With DFT-PBEsol, we obtain for Co2B (P63/mmc) a K_0 of 260 GPa.